Calculated properties

compound	case	functional	remark	thermochemical threshold energy at 0 K [eV]
gas-phase dissociative electron attachment e⁻ + Rh(thd)(CO) → Rh(thd)⁻ + CO	thd: 2,2,6,6-tetramethyl-3,5-heptanedionato	B2GP-PLYP-D3(BJ)//ωB97X-D3(BJ)	not checked against measurements; a ground state's spin is unsure	1.97
gas-phase reaction e + PF4 → PF3 + F⁺ + 2e	-	PBE0-D3(BJ)//ωB97X-D3(BJ)	not checked against measurements	19.90
gas-phase dissociative electron attachment e⁻ + CuCl(NMe3) → CuCl⁻ + NMe3	-	ωB97M-V//ωB97X-D3(BJ)	not checked against measurements	0.54
gas-phase dissociative ionization e⁻ + SiMe2(SiH3) → SiMe2 + SiH3⁺ + 2 e⁻	-	CCSD(T)//ωB97X-D3(BJ)	not checked against measurements	10.33